{"formula": "RuO4 on Ru(0001) with 7.9 preadsorbed NH per nm²", "case": "simulation cell of 1.02 nm² in the surface plane", "xc": "rev-vdW-DF2", "remark": "the layer rearranges into a higher form than its reference, and a lower one may exist; an adsorbed state may be short-lived", "net atoms-in-molecules (AIM) charge of the adsorbate [e]": -2.20, "work function change upon adsorption, ΔΦ [eV]": 0.53, "highest harmonic wavenumber of the adsorbate [cm^-1]": 642}
{"formula": "an isolated pair of neutral Sr and Hf atoms", "case": "lowest electronic state found, relative to the separate atoms", "xc": "scalar-relativistic PBE0", "remark": "not checked against measurements", "interaction energy at a separation of 0.35 Å [eV]": 9272.1, "interaction energy at a separation of 0.4 Å [eV]": 6345.9, "interaction energy at a separation of 0.45 Å [eV]": 4476.0, "interaction energy at a separation of 0.5 Å [eV]": 3199.2, "interaction energy at a separation of 0.6 Å [eV]": 1671.1, "interaction energy at a separation of 0.7 Å [eV]": 942.6}
{"formula": "pristine (101) face of TiO2 in the anatase structure", "case": "ordered monolayer of the thiol C12H23F3S (R-SH → RS* + H*, R = 12,12,12-trifluorododecyl, H* on a surface anion), 3.45 molecules/nm², 2 per cell", "xc": "BEEF-vdW on rev-vdW-DF2 geometries", "remark": "this kind of calculation missed its lab check; such changes were mostly too negative; protons moved, so the layer isn't quite the equation's product", "work function change upon coating (vacuum level shift, no band bending) [eV]": -0.36}
{"formula": "interstitial N2 in a-InGaZnO with In:Ga:Zn = 1:1:4", "case": "located by a void, where at net charge 0 it sits as N2 in molecular form, one N free of metal bonds and the other forming a 2.30 Å Zn–N bond, electron chemical potential at the CBM, referred to gaseous N2", "xc": "HISS", "remark": "a learned potential made the glass; not checked against measurements; without dispersion; one site in one model", "E_f (q = 0) [eV]": 0.87}
{"formula": "SiHI2* dissociation to SiI2* + H* over Si-terminated TiSi(210) (lattice constants b < c < a)", "xc": "harmonic transition-state theory on rev-vdW-DF2", "remark": "this method missed its lab check on barriers; a bond is so stretched that an adsorbate may be little more than its pieces; the barrier may be far too high, as the path may not begin at the reactant's lowest pose", "log10 of the rate constant of the forward reaction in s⁻¹ at 200 °C": 7.7, "log10 of the rate constant of the forward reaction in s⁻¹ at 300 °C": 8.7, "log10 of the rate constant of the forward reaction in s⁻¹ at 400 °C": 9.4, "300 °C reverse rate constant per site at unit coverages, log10(k/s⁻¹)": 8.8}
{"formula": "c-In2O3", "case": "complex formed by a H interstitial defect and Si substituting for In (H_i–Si_In), charge +2, on the In site with 6 O at 2.13 to 2.23 Å, atom: O with 1 H at 0.98 Å, 3 In at 2.16 to 2.23 Å and 1 O at 2.53 Å, 1.0 Å from the defect", "xc": "r²SCAN", "O Bader charge q (ground state) [e]": -1.33, "Δq_Bader(O) relative to the pristine bulk [e]": -0.04}
{"formula": "α-cristobalite SiO2(101) with 4.9 Q³ silanols/nm²", "case": "O atom (in C4H10AlO4; bonded to C and O) of the adsorbed product of the step O-AlMe(OiPr)* + O3 → O-AlMe(OCMe2-OOOH)* (earlier: AlMe2(OiPr) monomer binds at O-H and loses Me as CH4), surface coverage 0.61 nm⁻²", "xc": "r2SCAN on r2SCAN+rVV10 geometries", "remark": "the product may have lower forms", "ground-state QTAIM charge of O [e]": -0.57, "Bader charge of O with the core hole (hole charge included) [e]": -0.32, "Bader electrons gained by the adsorbate upon core-hole creation (overestimates the charge transfer)": 0.09}
{"formula": "W(110) with 8.0 F/nm² on the terrace", "case": "etch step *WO2F + *F → WO2F2(g) (the W is an adatom, and takes F from the terrace), lateral cell area of 1.13 nm²", "xc": "transition-state theory on rev-vdW-DF2//r2SCAN+rVV10", "remark": "not checked against measurements; the products lie above the transition state; the saddle may be that of another motion", "lg k from the beginning of the path, k in s⁻¹, at 25 °C": 9.0, "lg k from the beginning of the path, k in s⁻¹, at 250 °C": 10.7, "lg k from the beginning of the path, k in s⁻¹, at 600 °C": 11.6}
{"formula": "gas-phase dissociative ionization e⁻ + AlMe2(NMe2) → AlMe(NMe2)⁺ + CH3 + 2 e⁻", "xc": "ωB97M-V//ωB97X-D3(BJ)", "remark": "not checked against measurements", "0 K thermochemical limit for the reaction [eV]": 9.80}
{"formula": "iridium (111) surface, bare before adsorption, with 7.9 × 10¹⁴ Br atoms/cm² adsorbed", "case": "lateral cell area of 0.76 nm²", "xc": "RPBE//r2SCAN+rVV10", "remark": "r2SCAN+rVV10 missed its lab check on level shifts", "work function (WF) [eV]": 5.12, "ΔΦ relative to the unmodified surface [eV]": -0.24}
{"formula": "gaseous Ga(CH2Ph)Cl2", "xc": "PBE0-D3(BJ)", "total dipole moment [D]": 2.88, "orbital energy of the HOMO [eV]": -7.08, "theoretical E_LUMO − E_HOMO [eV]": 5.61, "ZPE [kJ/mol]": 318.4, "standard molar entropy at 298 K [J/(mol K)]": 441, "harmonic ν̃ of the most intense IR band [cm^-1]": 430}
{"formula": "wet-etch step in which aqueous F⁻ breaks the Si-N bond of the SiBN cluster model Si(NH2)3-NHBH2", "case": "associative pathway, 3 additional explicit waters, etchant concentration 1 mol/L", "xc": "ωB97M-V/SMD//B3LYP-D4", "remark": "this method missed its lab check; the change with temperature is unreliable; ωB97M-V's Si-N barriers are far below those from measured etch rates", "ΔG‡(80 °C, largest rise from reactants or any earlier minimum) [kJ/mol]": 127.4, "log10 of the pseudo-first-order Eyring rate constant per bond in s⁻¹ at 80 °C and 1 mol/L etchant": -6.0}
{"formula": "Hf0.5Zr0.5O2 (polar orthorhombic Pca2₁) doped with Mn on 3.12% of the cation sublattice and charge-balanced by vacancies on 1.56% of O sites", "case": "no applied stress, one quasirandom Zr16Hf15MnO63 supercell, single-domain homogeneous reversal by way of the T phase (P4_2/nmc)", "xc": "HSE06 on r2SCAN+rVV10 geometries", "theoretical bandgap energy (at the transition state) [eV]": 4.00}
{"formula": "the reaction Al(N(CH3)2)3* → Al(N(CH3)2)2* + N(CH3)2* on Al/Rh-terminated RhAl(110)", "xc": "harmonic transition-state theory on RPBE//rev-vdW-DF2", "log10 of the rate constant of the forward reaction in s⁻¹ at 200 °C": 8.5, "log10 of the rate constant of the forward reaction in s⁻¹ at 300 °C": 9.3, "log10 of the rate constant of the forward reaction in s⁻¹ at 400 °C": 9.9, "300 °C reverse rate constant per site at unit coverages, log10(k/s⁻¹)": 10.3, "log10 of the reactive sticking coefficient at 300 °C": -2.8}
{"formula": "diamond (C)", "case": "Fe interstitial defect (Fe_i), -1 charge state with 1 unpaired e⁻", "xc": "r²SCAN", "remark": "rough, as its spin state depends on the k-points", "on-site force constant of Fe along the softest direction [eV/Å²]": 37.2, "on-site force constant of Fe along the intermediate principal axis [eV/Å²]": 55.2, "on-site force constant of Fe along the stiffest direction [eV/Å²]": 78.0}
{"formula": "β-Si3N4(0001) with 6.0 Cl and 6.0 NH per nm²", "case": "surface Si atom (bonded to 3 N and Cl; 1.8 Å below the surface's top heavy atom; one of 9 alike)", "xc": "HSE06 ΔSCF on r2SCAN+rVV10 geometries", "remark": "its lab check passed, but had no case like this", "Si 2p3/2 photoelectron peak position on a vacuum-referenced binding-energy scale calibrated with one experimental line [eV]": 107.39, "Si 2p3/2 binding energy shift relative to the substrate peak [eV]": 0.45}
{"formula": "solid Ti(C15H28N3)(NMe2)3 (C15H28N3 has SMILES CN(C)C(=NC1CCCCC1)[N-]C1CCCCC1)", "case": "P21/c molecular crystal with 4 formula units in the primitive unit cell", "xc": "rev-vdW-DF2", "remark": "this method missed its lab check on differences between like compounds", "zero-point energy contribution to the sublimation enthalpy [kJ/mol]": -3.8}
{"formula": "amorphous In-Ga oxide (In:Ga = 3:1)", "case": "metal with a share of the trapped electrons at an O vacancy holding one H (charge -1; with two electrons trapped on metals)", "xc": "LAK on r2SCAN geometries", "remark": "such values missed their lab check; a learned potential made the glass; most sites may ionize in a larger cell; most sites are probably less stable than at charge +1", "gallium-71 quadrupolar coupling magnitude C_Q averaged across 6 sites where the atom is gallium [MHz]": 26.3, "magnitude of the weakest ⁷¹Ga NMR quadrupolar coupling C_Q among 6 such Ga sites [MHz]": 16.3, "upper end of the range of unsigned ⁷¹Ga quadrupole couplings C_Q at 6 such gallium sites [MHz]": 36.2, "1σ variability of the ⁷¹Ga QCC magnitude (C_Q) among 6 Ga sites [MHz]": 7.1}
{"formula": "one added water molecule (whole or as two hydroxyls) in amorphous InGaZnO4 of low density (5.53 g/cm³)", "case": "charge 0, as two hydroxyls, with O bonded to In at 2.11 Å, In at 2.16 Å, and O bonded to Ga at 1.89 Å, Zn at 2.02 Å", "xc": "r²SCAN", "remark": "a learned potential made the glass", "highest harmonic wavenumber of the defect with the host atoms frozen [cm^-1]": 3577, "mean q_Bader of that O [e]": -1.27}
{"formula": "gaseous ZnC11H27N3O in the saturated vapor over solid Zn2(C10H24N3O)2(Me)2 (C10H24N3O has SMILES CN(C)CC([O-])(CN(C)C)CN(C)C)", "case": "molecular crystal, space group P21/c, 2 formula units per primitive cell", "xc": "PBE0-D4//rev-vdW-DF2", "remark": "the same calculation in rev-vdW-DF2 missed its lab check on differences between like compounds; melting and decomposition are ignored; this method overstates metal-organics' vapor pressures, on average over tenfold", "amount fraction at the temperature at which the equilibrium vapour pressure is 1 Torr": 0.0058}
{"formula": "Zr2Ni2Sn", "sg": "P42/mnm, no. 136", "case": "r²SCAN geometry", "xc": "PBEsol + Boltzmann transport with a constant relaxation time", "remark": "the same calculation in r2SCAN missed its lab check on Hall coefficients for a constant mean free path; the mean Hall coefficient's sign depends on the scattering that is assumed", "ordinary low-field Hall coefficient R_H for B ∥ a at 295 K (negative for electrons) [×10⁻¹⁰ m³/C]": -0.453, "low-field ordinary Hall coeff. (295 K, B ∥ c, n-type negative) [×10⁻¹⁰ m³/C]": -2.14, "orientation-averaged normal Hall coefficient at 295 K (low field, negative for n-type conduction) [×10⁻¹⁰ m³/C]": -1.02}
{"formula": "the Σ67 (776)[1-10] symmetric tilt grain boundary in bcc Mo", "xc": "r²SCAN", "r_void,max (void center to nearest nucleus) [Å]": 2.16}
{"formula": "YAl3N4", "sg": "Cm, no. 8", "case": "Si substituting for N (Si_N), ordered-alloy cell, site 2a, Al coordination number 4, mean interatomic distance to these Al atoms 2.02 Å", "xc": "r²SCAN", "remark": "this charge state isn't settled", "d_min(Si–N), q = +5 [Å]": 1.72, "off-centre displacement of the Si atom at charge +5 [Å]": 1.82, "d_min(Si–N), q = +4 [Å]": 1.74, "off-centre displacement of the Si atom at charge +4 [Å]": 1.90, "d_min(Si–N), q = +2 [Å]": 1.75, "off-centre displacement of the Si atom at charge +2 [Å]": 0.27}
{"formula": "amorphous WO3, OH coverage 4.1 nm⁻² (native WOx model)", "case": "reaction RuO4 → RuO4 (which only trades O with the surface, and is left with no bond to it), at a gas pressure of 10 Pa, in a 1.46 nm² simulation cell", "xc": "transition-state theory on rev-vdW-DF2//r2SCAN+rVV10", "remark": "this method missed its lab check on sticking probabilities; a product has no bond to the surface, and might desorb; one patch of a glass that a learned potential made; the product can fall back, so it assumes a further step that takes 1 s; the saddle covers only part of the step; the saddle may be that of another motion", "log10(net TOF / s⁻¹) at 150 °C, without competing reactions": -8.5, "log10(net TOF / s⁻¹) at 250 °C, without competing reactions": -8.8, "log10(net TOF / s⁻¹) at 350 °C, without competing reactions": -9.3, "log10(net TOF / s⁻¹) at 450 °C, without competing reactions": -9.6}
{"formula": "bare AlN(10-10)", "case": "ordered monolayer of the thiol C8H18S (R-SH → RS* + H*, R = octyl, H* on a surface anion), 4.32 molecules per nm², 2 per cell", "xc": "BEEF-vdW on rev-vdW-DF2 geometries", "remark": "this kind of calculation missed its lab check; such changes were mostly too negative", "work function change upon coating (vacuum level shift, no band bending) [eV]": -0.23}
{"formula": "amorphous Al2O3 with 7.2×10¹⁴ OH/cm²", "case": "reaction C4H11O3Si* + H* → C4H10 + H2O3Si* at a full inhibitor layer of butyltrihydroxysilane (bound by Si(nBu)(OH)3 + OH* → SiC4H11O3* + H2O; 3.6 per nm²), lateral cell area: 1.11 nm²", "xc": "optB88-vdW//r2SCAN+rVV10", "remark": "r2SCAN+rVV10 missed its lab check on layers' densities and losses; one patch of a glass that a learned potential made; the slab has a lower form", "ΔE_rxn to the adsorbed products [eV]": -0.46, "energy of reaction to the separated products [eV]": 0.10, "desorption energy E_des of the gas-phase product [eV]": 0.56}
{"formula": "amorphous In-Ga-Zn oxide (In:Ga:Zn = 1:3:2)", "case": "Ga atom (neighbours O at 1.83, 1.85, 1.97 and 2.23 Å; H at 1.56 Å; nearest metal Zn at 3.02 Å; 1.56 Å from the defect) at an O vacancy holding two H (charge 0; as two H on metals; the missing O was bonded to 2 Ga and 1 Zn; nearest metals Ga at 1.9 Å, Ga at 2.0 Å, Zn at 2.2 Å, Ga at 3.1 Å and Ga at 3.2 Å)", "xc": "LAK ΔSCF on r2SCAN geometries", "remark": "not checked against measurements; a learned potential made the glass", "Ga 2p XPS binding energy shift vs. the mean over Ga atoms in the defect-free film [eV]": -0.36}
{"formula": "gaseous MoCl3(PMe3)2", "case": "name: trichlorobis(trimethylphosphine)molybdenum", "xc": "PBE0-D3(BJ)//ωB97X-D3(BJ)", "doublet–quartet electronic energy gap (E_D − E_Q) [eV]": 0.29}
{"formula": "gaseous SbCl2Br", "case": "name: bromodichloroantimony", "xc": "binary-encounter-Bethe (BEB) theory on Hartree-Fock orbitals with an ωB97M-V threshold", "remark": "not checked against measurements", "k_ion (Maxwellian electrons, k_BT = 2 eV) [m³/s]": 3e-16, "k_ion (Maxwellian electrons, k_BT = 3 eV) [m³/s]": 2.8e-15, "k_ion (Maxwellian electrons, k_BT = 5 eV) [m³/s]": 2e-14, "k_ion (Maxwellian electrons, k_BT = 10 eV) [m³/s]": 1e-13}
{"formula": "Ni(acac)2 adsorbed on Ni(111)", "case": "acac: acetylacetonate", "xc": "rev-vdW-DF2", "remark": "this method missed its lab check on binding energies", "harmonic-oscillator adsorption free energy at 10 Pa, 200 °C [eV]": -0.60, "harmonic-oscillator adsorption free energy at 10 Pa, 300 °C [eV]": -0.25, "harmonic-oscillator adsorption free energy at 10 Pa, 400 °C [eV]": 0.10}
{"formula": "reaction Si3H8* → SiH3SiHSiH3* + H* on Si-terminated CoSi2(111) precovered with 6.3 CH2CHCH2 per nm²", "case": "simulation cell of 1.12 nm² in the surface plane", "xc": "harmonic transition-state theory on RPBE//rev-vdW-DF2", "remark": "the surface itself rearranges; the search may have missed a lower arrangement of the layer; the barrier may be too low, as DFT didn't follow the whole path; the reactant is unbound in this method, so this means little", "log10 of the rate constant of the forward reaction in s⁻¹ at 200 °C": -18.7, "log10 of the rate constant of the forward reaction in s⁻¹ at 300 °C": -13.5, "log10 of the rate constant of the forward reaction in s⁻¹ at 400 °C": -9.9}
{"formula": "the 180° domain wall on (100) in tetragonal BaTiO3", "case": "at -2.5% biaxial strain across the polar axis", "xc": "HSE06 on r2SCAN+rVV10 geometries", "remark": "not checked against measurements", "domain wall formation energy (DWE) [mJ/m²]": 28}